## W-site Ir in amorphous Ni₅₅W₄₅, averaged over sites
PBEsol on r2SCAN geometries results
remark: not checked against measurements; a learned potential made the glass; only 1 site gave a value; sites were chosen for an easy hop of the host's atom
binding energy to a neighboring W vacancy (positive = attractive): 0.03 eV
migration energy for exchange with a neighbouring W vacancy: 0.73 eV

## gaseous SiCl3(dmae), name: trichloro(2-dimethylaminoethoxy)silane
PBE0-D3(BJ)//ωB97X-D3(BJ) results
remark: not checked against measurements
IE_v: 8.51 eV
adiabatic ionisation energy: 7.57 eV
adiabatic electron affinity (EA_a): 0.39 eV
vertical photodetachment energy of the anion: 2.32 eV

## Cu₂O(100) with 5.6 bridging OH/nm² (model of native copper oxide), reaction C3H9OSi* + H2 → C3H10OSi + H* at a full inhibitor layer of (dimethylamino)trimethylsilane (bound by SiMe3(NMe2) + H* → SiC3H9* + C2H7N; 2.8 per nm²), A = 1.43 nm² per cell
HSE06-D3(BJ)//r2SCAN+rVV10 results
remark: r2SCAN+rVV10 missed its lab check on layers' densities and losses
ΔE_r for non-interacting reactants going to non-interacting products: 0.63 eV

## reaction 2 MoOF4(g) + 3/4 Si2H6(g) → Mo(s) + MoO2F2(g) + 3/2 SiF4(g) + 9/4 H2(g)
ωB97M-V with measured sublimation enthalpies results
remark: this method missed its lab check
reaction enthalpy at 298 K: -7.94 eV

## interstitial-site O at the 22° asymmetric boundary joining (10 -9 -1 7) and (5 -11 6 7) grain surfaces in Ru (hcp), rank 100 among 136 sites, lowest MLIP energy first, solute density 0.84 nm⁻²
r2SCAN + Landauer transport results
remark: this method missed its lab check on pure metals' clean boundaries
Δγ_GB (specific resistance change from the clean GB): 0.040 fΩ m²
RA product: 0.702 fΩ m²
mean electron reflectance with the (10 -9 -1 7) grain as the incident side: 52.2 %
mean electron reflectance with the (5 -11 6 7) grain as the incident side: 53.3 %
specific Landauer conductance (per unit area): 0.7510 ×10¹⁵ S/m²

## inward hopping of H at the Cu (111) facet, 2.0 × 10¹⁴ H atoms/cm², migration from the most favorable site no deeper than 2.15 Å to the most favorable one 2.15–4.3 Å deep
rev-vdW-DF2 results
overall energy barrier without zero-point correction: 0.34 eV
ZPE-corrected barrier minus uncorrected barrier: 0.04 eV
frequency factor at 300 °C: 6.9e+12 s⁻¹

## [TiOCl₂(OH)₂]²⁻(aq) + Cl⁻(aq) + H⁺(aq) ⇌ [TiOCl₃(OH)]²⁻(aq) + H₂O
ωB97M-V/SMD//B3LYP-D4 with no outer waters and a literature proton hydration energy results
remark: not checked against measurements, and ωB97M-V/SMD's mean absolute error on binding constants is 8.1 log units
logarithmic equilibrium constant log K at 25 °C: 8.6
Δ_rG° at 25 °C: -49.1 kJ mol⁻¹

## the gas-phase reaction Si(iBu)Cl3 → SiCl3 + iBu
a collision-limit estimate on ωB97M-V//PBE0-D3(BJ) results
remark: not checked against measurements
maximum possible log10 k∞ at 200 °C, k∞ in s⁻¹: -22.6
maximum possible log10 k∞ at 300 °C, k∞ in s⁻¹: -15.1
maximum possible log10 k∞ at 400 °C, k∞ in s⁻¹: -9.9

## hexagonal ZnO (P63mc) with Sb substituting for 2.78% of the Zn atoms (1.2×10²¹ cm⁻³), neutral dopants in a periodic supercell, lattice constants fixed at the undoped r2SCAN values, 3m site symmetry, without SOC
HSE06 on r2SCAN geometries results
remark: this method missed its lab check; another form is close in energy, and other methods may prefer it
Moss–Burstein shift from rigid-band filling of the pure host to the same electron concentration: 1.320 eV
rigid-band electron optical effective mass of the undoped host at equal carrier density: 0.447 m_0
ħω_p (unscreened, undoped host in the RBA, equal electron density): 1.90 eV

## the gas-phase dissociative electron attachment e⁻ + Rh(MeCp)(C2H4) → Rh(C2H4) + MeCp⁻
r2SCAN-D4//ωB97X-D3(BJ) results
remark: not checked against measurements
thermochemical threshold E_th(0 K): 1.77 eV

## gas-phase ion-pair dissociation e⁻ + CrO₂ → CrO⁺ + O⁻ + e⁻
PBE0-D3(BJ)//ωB97X-D3(BJ) results
remark: not checked against measurements
thermochemical threshold E_th(0 K): 11.80 eV

## Ga dangling bond (backed by two Sb and one O) with added H near the interface of Al2O3 on Ga-terminated GaSb(001), 0.0 Å into GaSb from interface 1 (cation-terminated top (001) face of GaSb, in contact with Al₂O₃)
HSE06 results
remark: one site in one model; a lower structure may be missing; not checked against measurements
detachment energy of hydrogen as a free atom, with the charge state staying at 0: 2.90 eV
H BE w.r.t. isolated atom (Fermi level at GaSb VB maximum, positive = bound): 2.45 eV
E_b vs. free H atom (E_F = E_v + E_g/2 in GaSb, > 0 if bound): 2.73 eV
energy released on binding a free H atom with the Fermi level at the bottom of the GaSb conduction band: 2.63 eV